Simulation summary

| Formula | System | Functional | Remark | Result |
|---|---|---|---|---|
| Ni diffusion along the Σ11 (113)[1-10] symmetric tilt grain boundary in fcc Rh | - | PBEsol | the same calculation in r2SCAN missed its lab check | diffusion activation energy along [1-10], including any defect formation 2.76 eV; diffusion activation energy along [33-2], including any defect formation 3.40 eV; minimum activation energy over directions, referenced to bulk diffusion -1.01 eV; ΔQ + E_seg for the direction of lowest activation energy, with ΔQ = Qgb − Q_bulk -1.11 eV |
| C diffusion along the Σ27 (115)[1-10] symmetric tilt grain boundary in fcc Cu | - | RPBE | the same calculation in r2SCAN missed its lab check | diffusion activation energy along [1-10], including any defect formation 0.34 eV; diffusion activation energy along [55-2], including any defect formation 1.33 eV; minimum activation energy over directions, referenced to bulk diffusion -0.72 eV; ΔQ + E_seg for the direction of lowest activation energy, with ΔQ = Qgb − Q_bulk -1.12 eV |
| B diffusion along the Σ11 (113)[1-10] symmetric tilt grain boundary in fcc Ir | - | r2SCAN | this method missed its lab check | diffusion activation energy along [1-10], including any defect formation 2.16 eV; diffusion activation energy along [33-2], including any defect formation 2.63 eV; minimum activation energy over directions, referenced to bulk diffusion -0.24 eV; ΔQ + E_seg for the direction of lowest activation energy, with ΔQ = Qgb − Q_bulk -1.36 eV |
| oxygen interfacial diffusion at the coincidence-lattice interface of Ru(0001) against Ti-terminated TiN(111) | coincidence-site match of 16:13 surface cells, θ = 13.9°, TiN strain 0.3%, 0.3% | RPBE | the same calculation in r2SCAN missed its lab check; an idealized interface | diffusion activation energy along [2-1-10], including any defect formation 1.50 eV; diffusion activation energy along [01-10], including any defect formation 1.50 eV; minimum activation energy over directions, referenced to bulk diffusion 0.52 eV; ΔQ + E_seg for the direction of lowest activation energy, with ΔQ = Qgb − Q_bulk -2.91 eV |
| diffusion of zinc along the Σ5 (210)[001] symmetrical tilt grain boundary in body-centered cubic molybdenum | - | PBEsol | the same calculation in r2SCAN missed its lab check; may depend on the cell's width | diffusion activation energy along [001], including any defect formation 2.64 eV; diffusion activation energy along [1-20], including any defect formation 3.42 eV; minimum activation energy over directions, referenced to bulk diffusion -1.54 eV; ΔQ + E_seg for the direction of lowest activation energy, with ΔQ = Qgb − Q_bulk -2.10 eV |
| Ru diffusion along the coincidence interface of Rh(111) with Ti-terminated TiN(111) | matched at 16:13 surface cells, rotated by 13.9°, TiN strained by -0.4% and -0.4% | r2SCAN | this method missed its lab check; an idealized interface; metastable, as the host can rebuild around the defect | diffusion activation energy along [-101], including any defect formation 3.61 eV; diffusion activation energy along [1-21], including any defect formation 3.61 eV |
| Mo diffusion along the Σ13 (31-40)[0001] symmetric tilt grain boundary in hcp Ru | - | r2SCAN | this method missed its lab check | diffusion activation energy along [0001], including any defect formation 2.99 eV; diffusion activation energy along [5-720], including any defect formation 3.09 eV; minimum activation energy over directions, referenced to bulk diffusion -2.27 eV; ΔQ + E_seg for the direction of lowest activation energy, with ΔQ = Qgb − Q_bulk -2.65 eV |